DFT results

* half-Heusler SnPtTi (F-43m, No. 216): OFR2 theoretical direct gap Eg^dir 1.61 eV
* schafarzikite (FeSb2O4): vdW-DF-cx theoretical bandgap energy 0.0 eV
* B19 PdTi (Pmma, No. 51): HSEsol total magnetic moment per atom 0.6 Bohr magnetons per atom
* ZrCl4 (P2/c): PET-OMATPES (a learned potential that was trained on r2SCAN), at its own relaxed structure and not DFT's formation energy per atom -2.1 eV atom⁻¹ [observed: formation enthalpy = -233 kcal/mol (298 K)]